[r2SCAN with HSE06's shift] a-GeSbTeS (atomic ratio Ge:Sb:Te:S = 22:23:42:13) (remark: a learned potential made the glass; this method failed a lab check: Tauc gap, between like materials): calculated Tauc optical gap = 0.623 eV
[r2SCAN+rVV10] amorphous Zr31Hf28Ta23Ti18 oxide (remark: a learned potential made the glass): mass per unit volume = 6.894 g cm⁻³, E = 118 GPa, mean cation coordination number = 6.18, mean bond distance = 2.061 angstrom, formation energy = -3.45 eV per atom